Calculated properties

1. adsorbate-free m-ZrO2(-111), ligand transfer O* + Htfac → O-H* + tfac* (tfac = trifluoroacetylacetonate), which hands tfac to a top Zr atom (originally bonded to 6 O), 1.33 nm² supercell: r2SCAN+rVV10 change in zero-point energy on adsorption, before reaction 0.01 eV, zero-point vibrational energy correction to the reaction energy, separated reactants to product -0.01 eV
2. β-Si3N4(0001) with 6.0 NH2 and 6.0 NH per nm², etch step (*N)2TiF2 + HCl(g) → (*N)TiClF2 + *NH (HCl breaking the Ti-N back bond; once the site has reacted with 1 HF; Ti in place of the reacting Si atom; the site also has a dative bond to *NH2), 1.50 nm² cell: r2SCAN+rVV10 (remark: a lower adsorbed state, with the proton already passed, may exist) vibrational zero-point correction to ΔE_ads of the unreacted molecule 0.05 eV
3. Si(100)(2×1) with two F atoms per dimer (one on each Si), etch step F2(g) → F (on a further Si) + F (on the site's neighbour Ge and the site's own Si), with the surface's Ge-Si (the named bond) parted (the first reaction of F2 near the Si-Ge back bond of (*Ge)(*Si)(*SiF)SiF; Ge in place of one of the site's Si neighbours), cell area 1.18 nm²: r2SCAN+rVV10 vibrational zero-point correction to ΔE_ads of the unreacted molecule 0.03 eV, change in zero-point energy from the separated reactants to the product 0.05 eV
4. amorphous Ta2O5 with a surface OH density of 4.7 nm⁻², etch step HBr(g) → Br (held as an anion, near the surface but with no covalent bond to it) + H (on 1 O) (HBr splitting its H-Br bond, starting over Ta and O), cell area 1.27 nm²: r2SCAN+rVV10 (remark: one patch of a glass that a learned potential made; the surface is metastable, as it has a lower form) vibrational zero-point correction to ΔE_ads of the unreacted molecule 0.04 eV, change in zero-point energy from the separated reactants to the product 0.13 eV
5. H/GaP(001)-(2×2), reaction GaCl3(g) + H* → GaCl2* + HCl(g) (exchange with a surface group; the molecule's Cl atom bonds to the surface group's H atom, and the rest of the molecule stays on the surface) at a surface P atom, one H per dimer, 1.18 nm² cell: r2SCAN+rVV10 ΔZPE_ads (pre-reaction state) 0.02 eV, ZPE(separated products) − ZPE(separated reactants) -0.07 eV
6. hydroxylated monoclinic HfO2(-111) with 2.3 terminal and 2.3 bridging OH/nm², reaction O-H* + Ni(iPr-amd)2 → O-Ni(iPr-amd)* + HiPr-amd (first ligand exchange; iPr-amd = N,N'-diisopropylacetamidinato), 1.31 nm² supercell: r2SCAN+rVV10 (remark: crowded by its periodic images) zero-point vibrational contribution to ΔE_ads in the pre-reaction state 0.02 eV
7. clean Si(001)-(2×1) surface, reaction AsH3(g) → AsH2* + H* (dissociative adsorption; AsH2 goes to the As atom and H to the Si atom) at the two atoms of one dimer (bare Si and bare As), 2.36 nm² supercell: r2SCAN+rVV10 (remark: the adsorbed state is at another site) zero-point vibrational contribution to ΔE_ads in the pre-reaction state 0.06 eV
8. α-cristobalite SiO2(101) with 4.9 single silanols per nm², reaction O-AlMe(OiPr)* + N2H4 → O-Al(OiPr)(NHNH2)* + CH4 (co-reactant's ligand exchange; following O-H* + AlMe2(OiPr) → O-AlMe(OiPr)* + CH4; the grafted Al is bonded to one O and one OH of the surface), 1.63 nm² cell: r2SCAN+rVV10 (remark: includes a rearrangement of the surface) ΔZPE_ads (pre-reaction state) 0.10 eV